{"formula": "FeB-type titanium monosilicide", "sg": "Pnma, orthorhombic", "xc": "GGA-PBE", "density of states N(E) averaged over approximately EF ± 0.2 eV [states/eV per atom]": 0.294}
{"formula": "Nb3CrN4", "sg": "R-3m, rhombohedral", "xc": "GGA-PBE", "remark": "doubtful", "density of states N(E) averaged over approximately EF ± 0.2 eV [states/eV per atom]": 0.491}
{"formula": "BiTiScLaO6", "sg": "Pm, monoclinic", "xc": "r²SCAN", "remark": "doubtful", "density of states N(E) averaged over approximately EF ± 0.2 eV [states/eV per atom]": 0.037}
{"formula": "MoSiC2", "sg": "P63mc, hexagonal", "case": "at a pressure of 5 GPa", "xc": "rev-vdW-DF2", "density of states N(E) averaged over approximately EF ± 0.2 eV [states/eV per atom]": 0.420}
{"formula": "NbTiN2", "sg": "Pmm2, orthorhombic", "xc": "r²SCAN", "density of states N(E) averaged over approximately EF ± 0.2 eV [states/eV per atom]": 0.591, "Fermi-surface average of vF [10⁵ m/s]": 2.854}
{"formula": "NbS2 (niobium disulfide)", "sg": "P63/mmc, hexagonal", "case": "same cell size and shape as NbSe2", "xc": "rev-vdW-DF2", "density of states N(E) averaged over approximately EF ± 0.2 eV [states/eV per atom]": 1.045}
{"formula": "SnSi3C2Ge2", "sg": "Pm", "case": "at 20 GPa", "xc": "GGA-PBEsol", "density of states N(E) averaged over approximately EF ± 0.2 eV [states/eV per atom]": 0.210}
{"formula": "B2NSb", "sg": "P-3m1, trigonal", "xc": "rev-vdW-DF2", "density of states N(E) averaged over approximately EF ± 0.2 eV [states/eV per atom]": 0.241}
{"formula": "NiSi2", "sg": "Fm-3m", "case": "+3.6% uniaxial strain along [001], other dimensions held", "xc": "GGA-PBE", "density of states N(E) averaged over approximately EF ± 0.2 eV [states/eV per atom]": 0.314, "Fermi-surface average of vF [10⁵ m/s]": 6.848, "E(ε) − E(0) [meV/atom]": 9.239, "uniaxial stress σ (positive in tension) [GPa]": 5.818}
{"formula": "HfV2MoN4", "sg": "P2/m", "case": "-0.8% biaxial strain in the (001) plane", "xc": "GGA-PBE", "density of states N(E) averaged over approximately EF ± 0.2 eV [states/eV per atom]": 0.392, "E(ε) − E(0) [meV/atom]": 2.338, "direction-averaged in-plane stress σip (positive for tension) [GPa]": -4.768}
{"formula": "GaAl", "sg": "R-3m", "case": "+4.5% shear strain between [1-100] and [0001]", "xc": "DFT-LDA", "density of states N(E) averaged over approximately EF ± 0.2 eV [states/eV per atom]": 0.396, "Fermi-surface average of vF [10⁵ m/s]": 14.34, "E(ε) − E(0) [meV/atom]": 0.069, "tangential stress [GPa]": 0.134}
{"formula": "HfTa2C3", "sg": "I4/mmm, tetragonal", "case": "same cell size and shape as Ta2NbC3", "xc": "GGA-PBEsol", "density of states N(E) averaged over approximately EF ± 0.2 eV [states/eV per atom]": 0.278, "orientationally averaged unscreened plasma frequency [eV]": 6.918, "free-carrier plasma energy in the ab plane [eV]": 6.798, "ωp ∥ c [eV]": 7.151, "direction-averaged ρλ [10⁻¹⁶ Ω m²]": 8.952, "basal-plane ρλ [10⁻¹⁶ Ω m²]": 9.183}
{"formula": "GaInNAs", "sg": "R3m, rhombohedral", "case": "+1.5% shear, axes [0001] and [1-100]", "xc": "GGA-PBE", "remark": "doubtful: the k-mesh, or the interpolation on it, may be too coarse", "density of states N(E) averaged over approximately EF ± 0.2 eV [states/eV per atom]": 0.109}
{"formula": "LaRu3Pb2", "sg": "P6/mmm", "case": "at 3 GPa", "xc": "GGA-PBEsol", "density of states N(E) averaged over approximately EF ± 0.2 eV [states/eV per atom]": 1.127, "spin polarisation in the vicinity of the Fermi level [%]": -11.82, "largest local spin magnetic moment μ_spin [μ_B]": 0.189}
{"formula": "ReMoS4", "sg": "P-6m2, hexagonal", "case": "at a pressure of 2 GPa", "xc": "GGA-PBEsol", "density of states N(E) averaged over approximately EF ± 0.2 eV [states/eV per atom]": 0.509}
{"formula": "W3Ta3C2N", "sg": "P3, trigonal", "xc": "GGA-PBEsol", "density of states N(E) averaged over approximately EF ± 0.2 eV [states/eV per atom]": 0.391}
{"formula": "TiIn", "sg": "Pm-3m", "case": "on the lattice of HfIn", "xc": "vdW-DF-cx", "density of states N(E) averaged over approximately EF ± 0.2 eV [states/eV per atom]": 1.385, "spin polarisation in the vicinity of the Fermi level [%]": 26.28, "largest local spin magnetic moment μ_spin [μ_B]": 0.642}
{"formula": "MoAgO3", "sg": "Pm-3m, cubic", "case": "same cell size and shape as AgNbO3", "xc": "GGA-PBE", "remark": "doubtful", "density of states N(E) averaged over approximately EF ± 0.2 eV [states/eV per atom]": 0.252, "spin polarisation in the vicinity of the Fermi level [%]": 5.45}
{"formula": "germanium-IV", "case": "(111) in-plane biaxial strain of -2%", "xc": "r²SCAN", "density of states N(E) averaged over approximately EF ± 0.2 eV [states/eV per atom]": 0.155}
{"formula": "SnAuNi2", "sg": "Fm-3m, cubic", "xc": "r²SCAN", "density of states N(E) averaged over approximately EF ± 0.2 eV [states/eV per atom]": 0.522, "Fermi-surface average of vF [10⁵ m/s]": 6.813}
{"formula": "hexagonal nickel(II) telluride", "xc": "GGA-PBEsol", "remark": "doubtful", "density of states N(E) averaged over approximately EF ± 0.2 eV [states/eV per atom]": 0.644, "Fermi-surface average of vF [10⁵ m/s]": 4.425}
{"formula": "HfZr2S6", "sg": "I4/mmm, tetragonal", "case": "at a pressure of 6 GPa", "xc": "WC", "density of states N(E) averaged over approximately EF ± 0.2 eV [states/eV per atom]": 0.193}
{"formula": "YbSnWO6", "sg": "P4mm", "case": "at 3 GPa", "xc": "DFT-LDA", "density of states N(E) averaged over approximately EF ± 0.2 eV [states/eV per atom]": 0.690}
{"formula": "Ni2Ge", "sg": "P63/mmc", "xc": "GGA-PBEsol", "density of states N(E) averaged over approximately EF ± 0.2 eV [states/eV per atom]": 0.608}